Relaxed structures from a DFT study of C on Ge's site at the Lomer edge dislocation in Ge (Fd-3m)

They can include metastable forms and reference structures, such as a clean host or a free molecule. Learned potentials proposed many of the starting structures, and made any amorphous part.

The defect in the dipole's cell (CGe559), relaxed in r2SCAN:
560
Lattice="19.962 -20.1924 -2.0262 19.9653 20.1924 1.9898 0 0 16.0607" pbc="T T T"
Ge 20.048 -18.039 -0.018
Ge 18.169 -16.555 -0.018
Ge 22.153 -16.594 -0.021
Ge 20.487 -12.273 -0.018
Ge 24.502 -12.271 -0.023
Ge 16.583 -12.213 -0.014
Ge 12.653 -12.086 -0.01
Ge 10.637 -10.761 -0.008
Ge 14.657 -10.765 -0.013
Ge 18.556 -10.795 -0.016
Ge 22.498 -10.822 -0.022
Ge 26.573 -10.848 -0.025
Ge 8.642 -6.774 -0.008
Ge 12.638 -6.772 -0.012
Ge 16.515 -6.608 -0.014
Ge 20.392 -6.492 -0.02
Ge 24.427 -6.451 -0.024
Ge 28.561 -6.306 -0.027
Ge 32.667 -6.306 -0.029
Ge 10.64 -5.475 -0.009
Ge 6.782 -5.264 -0.009
Ge 14.503 -5.264 -0.012
Ge 18.352 -5.057 -0.017
Ge 22.333 -5.033 -0.021
Ge 26.4 -4.955 -0.025
Ge 34.818 -4.956 -0.031
Ge 30.611 -4.775 -0.027
Ge 9.397 -1.311 -0.01
Ge 11.89 -1.307 -0.01
Ge 1.606 -0.755 0.002
Ge 5.63 -0.834 -0.005
Ge 15.653 -0.818 -0.015
Ge 19.685 -0.743 -0.017
Ge 23.725 -0.69 -0.02
Ge 37.496 -0.699 -0.035
Ge 27.828 -0.55 -0.024
Ge 33.385 -0.553 -0.032
Ge 19.686 -19.451 1.987
Ge 22.334 -15.16 1.987
Ge 18.354 -15.136 1.991
Ge 20.392 -13.702 1.988
Ge 24.425 -13.739 1.984
Ge 16.515 -13.586 1.994
Ge 10.611 -9.423 1.998
Ge 14.647 -9.424 1.994
Ge 18.553 -9.399 1.992
Ge 22.501 -9.369 1.986
Ge 26.582 -9.343 1.982
Ge 30.641 -9.332 1.979
Ge 8.58 -8.104 1.999
Ge 12.635 -8.103 1.996
Ge 16.577 -7.98 1.993
Ge 20.485 -7.92 1.989
Ge 24.506 -7.919 1.984
Ge 28.602 -7.825 1.981
Ge 10.644 -4.172 1.998
Ge 6.87 -3.905 1.999
Ge 14.419 -3.902 1.995
Ge 18.17 -3.639 1.99
Ge 22.153 -3.599 1.987
Ge 26.268 -3.492 1.983
Ge 34.949 -3.494 1.976
Ge 30.61 -3.237 1.979
Ge 8.871 -2.598 1.998
Ge 12.415 -2.597 1.997
Ge 5.186 -2.227 2.002
Ge 16.097 -2.217 1.992
Ge 20.047 -2.153 1.99
Ge 24.068 -2.109 1.987
Ge 37.146 -2.112 1.972
Ge 28.238 -1.966 1.983
Ge 32.978 -1.969 1.976
Ge 8.273 1.968 2.001
Ge 13.021 1.978 1.995
Ge 4.106 2.108 2.005
Ge 17.189 2.118 1.991
Ge 21.207 2.16 1.988
Ge 25.155 2.226 1.986
Ge 36.062 2.213 1.974
Ge 28.831 2.611 1.98
Ge 32.378 2.6 1.979
Ge 10.646 3.241 1.998
Ge 6.303 3.495 2.001
Ge 14.993 3.505 1.996
Ge 19.103 3.608 1.992
Ge 23.081 3.648 1.989
Ge 26.826 3.917 1.983
Ge 34.384 3.899 1.978
Ge 30.608 4.178 1.98
Ge 8.627 7.83 2
Ge 12.686 7.835 2
Ge 20.772 7.931 1.984
Ge 16.797 7.976 2.026
Ge 24.625 8.04 2.017
Ge 28.588 8.111 1.985
Ge 10.656 9.338 1.999
Ge 14.704 9.355 2
Ge 18.819 9.445 2.035
Ge 26.582 9.435 1.986
Ge 22.638 9.482 2.031
Ge 24.738 13.586 1.987
Ge 16.832 13.747 1.997
Ge 22.84 15.052 2.048
Ge 18.961 15.081 2.053
Ge 20.834 13.486 2.276
Ge 20.048 -18.044 3.996
Ge 18.17 -16.556 3.997
Ge 22.152 -16.596 3.994
Ge 20.487 -12.274 3.997
Ge 24.502 -12.272 3.992
Ge 16.583 -12.214 4.002
Ge 12.654 -12.088 4.003
Ge 10.638 -10.762 4.004
Ge 14.658 -10.765 4.002
Ge 18.556 -10.795 4
Ge 22.498 -10.822 3.993
Ge 26.573 -10.848 3.99
Ge 8.641 -6.774 4.006
Ge 12.638 -6.772 4.003
Ge 16.515 -6.608 4.001
Ge 20.392 -6.492 3.996
Ge 24.427 -6.452 3.991
Ge 28.561 -6.306 3.988
Ge 32.667 -6.307 3.985
Ge 10.639 -5.476 4.004
Ge 6.782 -5.264 4.008
Ge 14.503 -5.264 4.002
Ge 18.352 -5.057 3.998
Ge 22.333 -5.034 3.994
Ge 26.4 -4.956 3.99
Ge 34.818 -4.957 3.982
Ge 30.612 -4.775 3.985
Ge 9.397 -1.311 4.006
Ge 11.89 -1.307 4.005
Ge 1.606 -0.755 4.009
Ge 5.63 -0.834 4.011
Ge 15.653 -0.818 3.999
Ge 19.685 -0.744 3.997
Ge 23.725 -0.691 3.994
Ge 37.496 -0.699 3.979
Ge 27.828 -0.551 3.991
Ge 33.385 -0.553 3.984
Ge 7.86 0.551 4.009
Ge 13.426 0.56 4.002
Ge 3.76 0.688 4.012
Ge 17.529 0.699 3.998
Ge 21.568 0.751 3.995
Ge 25.6 0.827 3.993
Ge 35.618 0.816 3.983
Ge 29.356 1.32 3.987
Ge 31.85 1.313 3.987
Ge 10.65 4.778 4.006
Ge 6.437 4.957 4.009
Ge 14.865 4.971 4.002
Ge 18.927 5.045 3.998
Ge 22.897 5.068 3.994
Ge 26.738 5.281 3.989
Ge 34.47 5.262 3.985
Ge 30.607 5.479 3.987
Ge 8.596 6.309 4.007
Ge 12.703 6.313 4.004
Ge 16.84 6.469 4.001
Ge 20.863 6.508 3.997
Ge 24.725 6.628 3.991
Ge 28.609 6.778 3.989
Ge 32.606 6.773 3.985
Ge 26.519 10.772 3.991
Ge 14.766 10.856 4.003
Ge 19.049 11.028 3.998
Ge 22.433 11.008 3.993
Ge 24.577 12.227 3.991
Ge 16.867 12.292 4.001
C 20.779 12.258 3.995
Ge 12.721 12.368 4.004
Ge 23.085 16.531 3.995
Ge 19.098 16.591 3.998
Ge 21.211 18.023 3.995
Ge 20.833 13.487 5.717
Ge 18.961 15.081 5.943
Ge 22.84 15.053 5.942
Ge 19.685 -19.459 6
Ge 22.333 -15.163 6.003
Ge 18.353 -15.14 6.006
Ge 20.392 -13.704 6.004
Ge 24.424 -13.741 5.999
Ge 16.515 -13.588 6.01
Ge 10.642 -9.427 6.013
Ge 14.66 -9.425 6.009
Ge 18.557 -9.399 6.007
Ge 22.498 -9.369 6.001
Ge 26.571 -9.343 5.997
Ge 30.612 -9.333 5.994
Ge 8.629 -8.103 6.015
Ge 12.654 -8.102 6.011
Ge 16.584 -7.979 6.009
Ge 20.486 -7.92 6.004
Ge 24.5 -7.919 5.999
Ge 28.584 -7.826 5.996
Ge 10.64 -4.173 6.012
Ge 6.868 -3.907 6.015
Ge 14.417 -3.902 6.01
Ge 18.17 -3.639 6.005
Ge 22.153 -3.599 6.001
Ge 26.269 -3.493 5.997
Ge 34.956 -3.499 5.988
Ge 30.612 -3.239 5.994
Ge 8.868 -2.598 6.013
Ge 12.413 -2.599 6.011
Ge 5.163 -2.253 5.999
Ge 16.096 -2.217 6.007
Ge 20.047 -2.153 6.005
Ge 37.176 -2.156 5.961
Ge 24.068 -2.109 6.002
Ge 28.239 -1.967 5.997
Ge 32.983 -1.973 5.99
Ge 8.273 1.967 6.017
Ge 13.021 1.978 6.009
Ge 4.105 2.107 6.019
Ge 17.189 2.118 6.004
Ge 21.207 2.16 6.002
Ge 25.155 2.226 5.999
Ge 36.062 2.215 5.989
Ge 28.831 2.61 5.995
Ge 32.378 2.6 5.995
Ge 10.646 3.24 6.013
Ge 6.303 3.494 6.016
Ge 14.993 3.505 6.008
Ge 19.103 3.608 6.004
Ge 23.081 3.648 6.001
Ge 26.827 3.917 5.995
Ge 34.383 3.9 5.994
Ge 30.608 4.178 5.995
Ge 8.627 7.829 6.014
Ge 12.686 7.835 6.009
Ge 20.773 7.932 6.007
Ge 16.798 7.976 5.975
Ge 24.625 8.039 5.966
Ge 28.588 8.111 5.994
Ge 10.656 9.338 6.012
Ge 14.704 9.355 6.006
Ge 18.82 9.446 5.963
Ge 26.582 9.435 5.996
Ge 22.639 9.482 5.953
Ge 24.737 13.586 5.995
Ge 16.832 13.746 6.005
Ge 20.762 12.262 7.919
Ge 20.048 -18.052 8.012
Ge 18.17 -16.564 8.012
Ge 22.151 -16.601 8.009
Ge 20.487 -12.274 8.011
Ge 24.499 -12.273 8.007
Ge 16.585 -12.215 8.016
Ge 12.657 -12.089 8.018
Ge 10.644 -10.764 8.02
Ge 14.661 -10.766 8.017
Ge 18.557 -10.795 8.014
Ge 22.497 -10.823 8.008
Ge 26.569 -10.848 8.005
Ge 8.647 -6.773 8.023
Ge 12.641 -6.771 8.018
Ge 16.517 -6.607 8.017
Ge 20.392 -6.491 8.011
Ge 24.426 -6.451 8.007
Ge 28.558 -6.306 8.003
Ge 32.661 -6.307 8
Ge 10.643 -5.473 8.021
Ge 6.781 -5.269 8.023
Ge 14.505 -5.263 8.018
Ge 18.353 -5.056 8.013
Ge 22.333 -5.033 8.01
Ge 26.399 -4.955 8.006
Ge 34.82 -4.959 7.997
Ge 30.609 -4.774 8.002
Ge 9.396 -1.312 8.021
Ge 11.889 -1.307 8.019
Ge 1.608 -0.763 8.023
Ge 5.617 -0.847 8.014
Ge 15.653 -0.818 8.014
Ge 19.685 -0.744 8.012
Ge 23.725 -0.691 8.009
Ge 37.508 -0.727 7.979
Ge 27.828 -0.551 8.005
Ge 33.388 -0.557 7.997
Ge 7.852 0.545 8.02
Ge 13.426 0.559 8.015
Ge 3.758 0.686 8.025
Ge 17.529 0.699 8.012
Ge 21.568 0.752 8.009
Ge 25.6 0.827 8.007
Ge 35.629 0.798 7.987
Ge 29.358 1.318 8.001
Ge 31.852 1.31 8.001
Ge 10.651 4.778 8.02
Ge 6.437 4.957 8.024
Ge 14.874 4.983 8.005
Ge 18.923 5.045 8.009
Ge 22.899 5.067 8.007
Ge 26.725 5.295 7.991
Ge 34.47 5.258 8.003
Ge 30.604 5.481 8
Ge 8.596 6.309 8.021
Ge 12.704 6.315 8.016
Ge 16.852 6.491 7.995
Ge 20.864 6.5 8.011
Ge 24.708 6.65 7.982
Ge 28.605 6.78 8.002
Ge 32.606 6.772 8.001
Ge 18.762 10.819 8.014
Ge 22.688 10.793 8.008
Ge 26.588 10.771 8.006
Ge 14.692 10.854 8.017
Ge 24.661 12.213 8.002
Ge 16.762 12.274 8.01
Ge 12.675 12.367 8.019
Ge 19.14 16.531 7.976
Ge 23.044 16.492 7.97
Ge 21.208 18.022 8.001
Ge 19.685 -19.459 10.025
Ge 22.333 -15.163 10.016
Ge 18.354 -15.141 10.019
Ge 20.392 -13.704 10.017
Ge 24.423 -13.741 10.014
Ge 16.517 -13.588 10.023
Ge 10.645 -9.428 10.028
Ge 14.661 -9.425 10.024
Ge 18.557 -9.399 10.022
Ge 22.498 -9.369 10.016
Ge 26.57 -9.343 10.012
Ge 30.609 -9.334 10.01
Ge 8.632 -8.104 10.03
Ge 12.656 -8.102 10.026
Ge 16.585 -7.979 10.024
Ge 20.486 -7.92 10.019
Ge 24.499 -7.919 10.014
Ge 28.582 -7.826 10.011
Ge 10.645 -4.171 10.029
Ge 6.868 -3.908 10.03
Ge 14.418 -3.9 10.026
Ge 18.171 -3.638 10.021
Ge 22.154 -3.597 10.017
Ge 26.269 -3.491 10.013
Ge 34.952 -3.499 10.007
Ge 30.61 -3.238 10.01
Ge 8.87 -2.6 10.029
Ge 12.416 -2.594 10.028
Ge 5.182 -2.231 10.033
Ge 16.097 -2.215 10.022
Ge 20.047 -2.151 10.021
Ge 24.068 -2.107 10.018
Ge 37.154 -2.124 10.002
Ge 28.238 -1.965 10.014
Ge 32.98 -1.972 10.007
Ge 8.265 1.961 10.031
Ge 13.023 1.981 10.019
Ge 4.105 2.102 10.035
Ge 17.188 2.118 10.018
Ge 21.207 2.163 10.015
Ge 25.157 2.226 10.013
Ge 36.07 2.192 10.004
Ge 28.828 2.616 10.004
Ge 32.377 2.598 10.009
Ge 10.644 3.238 10.027
Ge 6.301 3.492 10.031
Ge 14.996 3.511 10.017
Ge 19.101 3.609 10.018
Ge 23.084 3.649 10.015
Ge 26.822 3.924 10.001
Ge 34.39 3.885 10.007
Ge 30.609 4.179 10.008
Ge 8.621 7.828 10.029
Ge 12.675 7.831 10.026
Ge 16.757 7.928 10.023
Ge 20.767 7.923 10.02
Ge 24.663 7.988 10.013
Ge 28.595 8.108 10.011
Ge 10.647 9.337 10.028
Ge 14.687 9.349 10.024
Ge 18.757 9.373 10.024
Ge 22.692 9.404 10.018
Ge 26.59 9.43 10.013
Ge 24.734 13.58 10.011
Ge 16.831 13.736 10.021
Ge 20.858 13.689 9.973
Ge 18.923 15.148 10.015
Ge 22.89 15.123 10.009
Ge 20.047 -18.043 12.029
Ge 18.17 -16.556 12.028
Ge 22.151 -16.595 12.025
Ge 20.487 -12.275 12.026
Ge 24.5 -12.273 12.022
Ge 16.585 -12.215 12.03
Ge 12.659 -12.091 12.032
Ge 10.645 -10.766 12.034
Ge 14.661 -10.767 12.031
Ge 18.557 -10.796 12.029
Ge 22.497 -10.823 12.023
Ge 26.569 -10.848 12.02
Ge 8.647 -6.774 12.037
Ge 12.641 -6.771 12.034
Ge 16.517 -6.607 12.031
Ge 20.392 -6.491 12.026
Ge 24.426 -6.451 12.022
Ge 28.558 -6.306 12.019
Ge 32.661 -6.307 12.016
Ge 10.643 -5.474 12.036
Ge 6.781 -5.269 12.037
Ge 14.505 -5.263 12.033
Ge 18.353 -5.056 12.028
Ge 22.333 -5.033 12.025
Ge 26.399 -4.955 12.021
Ge 34.82 -4.96 12.015
Ge 30.609 -4.774 12.017
Ge 9.397 -1.31 12.036
Ge 11.891 -1.302 12.035
Ge 1.607 -0.762 12.049
Ge 15.654 -0.817 12.03
Ge 19.686 -0.741 12.028
Ge 23.726 -0.687 12.025
Ge 37.506 -0.726 12.026
Ge 33.383 -0.555 12.015
Ge 27.828 -0.548 12.021
Ge 7.852 0.546 12.043
Ge 13.429 0.567 12.032
Ge 3.758 0.686 12.046
Ge 17.529 0.702 12.028
Ge 21.569 0.756 12.025
Ge 25.601 0.831 12.023
Ge 35.626 0.799 12.022
Ge 29.349 1.329 12.018
Ge 31.846 1.314 12.018
Ge 10.647 4.776 12.035
Ge 6.435 4.956 12.039
Ge 14.858 4.964 12.032
Ge 18.92 5.039 12.028
Ge 22.899 5.063 12.024
Ge 26.743 5.273 12.019
Ge 34.473 5.257 12.011
Ge 30.608 5.479 12.017
Ge 8.594 6.308 12.037
Ge 12.698 6.311 12.034
Ge 16.829 6.459 12.031
Ge 20.861 6.496 12.027
Ge 24.733 6.616 12.021
Ge 28.61 6.777 12.019
Ge 32.609 6.77 12.013
Ge 18.758 10.825 12.029
Ge 22.695 10.798 12.023
Ge 26.592 10.768 12.021
Ge 14.686 10.851 12.033
Ge 24.668 12.214 12.021
Ge 16.755 12.273 12.031
Ge 20.767 12.273 12.026
Ge 12.672 12.367 12.034
Ge 23.076 16.537 12.026
Ge 19.109 16.579 12.029
Ge 21.206 18.03 12.026
Ge 5.618 -0.846 12.053
Ge 19.685 -19.451 14.037
Ge 22.334 -15.16 14.033
Ge 18.353 -15.136 14.036
Ge 20.392 -13.701 14.034
Ge 24.425 -13.739 14.03
Ge 16.514 -13.585 14.039
Ge 10.643 -9.428 14.042
Ge 14.66 -9.426 14.039
Ge 18.557 -9.4 14.037
Ge 22.498 -9.369 14.031
Ge 26.571 -9.343 14.028
Ge 30.612 -9.333 14.025
Ge 8.629 -8.104 14.044
Ge 12.655 -8.103 14.041
Ge 16.584 -7.98 14.038
Ge 20.486 -7.92 14.034
Ge 24.5 -7.919 14.029
Ge 28.584 -7.826 14.026
Ge 10.641 -4.172 14.044
Ge 6.869 -3.907 14.044
Ge 14.417 -3.901 14.041
Ge 18.17 -3.638 14.035
Ge 22.154 -3.598 14.032
Ge 26.269 -3.492 14.028
Ge 34.955 -3.499 14.024
Ge 30.612 -3.239 14.025
Ge 8.868 -2.597 14.043
Ge 12.414 -2.596 14.042
Ge 16.096 -2.216 14.038
Ge 20.047 -2.151 14.035
Ge 37.176 -2.156 14.043
Ge 24.069 -2.107 14.032
Ge 28.239 -1.965 14.028
Ge 32.982 -1.972 14.022
Ge 8.273 1.968 14.047
Ge 13.024 1.982 14.044
Ge 17.188 2.119 14.038
Ge 21.207 2.163 14.035
Ge 25.156 2.227 14.032
Ge 36.061 2.215 14.02
Ge 28.826 2.617 14.031
Ge 32.376 2.601 14.025
Ge 10.647 3.242 14.045
Ge 6.303 3.494 14.047
Ge 14.996 3.512 14.048
Ge 19.101 3.61 14.039
Ge 23.084 3.649 14.035
Ge 26.821 3.925 14.037
Ge 34.382 3.9 14.022
Ge 30.607 4.18 14.026
Ge 8.622 7.828 14.045
Ge 12.675 7.831 14.043
Ge 16.757 7.927 14.039
Ge 20.767 7.923 14.032
Ge 24.663 7.988 14.03
Ge 28.595 8.107 14.027
Ge 10.647 9.337 14.043
Ge 14.687 9.349 14.042
Ge 18.757 9.373 14.034
Ge 22.692 9.404 14.028
Ge 26.59 9.43 14.029
Ge 24.734 13.58 14.031
Ge 16.831 13.736 14.042
Ge 18.924 15.148 14.042
Ge 22.89 15.123 14.041
Ge 5.163 -2.254 14.068
Ge 4.105 2.108 14.052
Ge 20.859 13.689 14.081
Ge 13.426 0.56 16.048
Ge 17.529 0.699 16.044
Ge 21.568 0.752 16.041
Ge 25.599 0.828 16.039
Ge 35.618 0.816 16.025
Ge 29.356 1.32 16.034
Ge 31.85 1.313 16.032
Ge 18.923 5.045 16.047
Ge 22.899 5.067 16.042
Ge 26.724 5.296 16.048
Ge 34.468 5.263 16.031
Ge 30.604 5.481 16.034
Ge 20.863 6.5 16.042
Ge 28.605 6.781 16.037
Ge 32.604 6.774 16.032
Ge 18.762 10.818 16.044
Ge 22.689 10.793 16.037
Ge 26.588 10.77 16.036
Ge 14.692 10.854 16.05
Ge 24.661 12.213 16.041
Ge 12.675 12.367 16.05
Ge 7.86 0.552 16.054
Ge 3.76 0.689 16.059
Ge 10.651 4.779 16.053
Ge 6.437 4.958 16.055
Ge 14.874 4.983 16.059
Ge 8.597 6.31 16.053
Ge 12.705 6.316 16.053
Ge 16.852 6.491 16.067
Ge 24.707 6.651 16.061
Ge 16.762 12.273 16.052
Ge 20.762 12.261 16.132
Ge 19.14 16.531 16.081
Ge 23.044 16.491 16.082
Ge 21.208 18.021 16.051
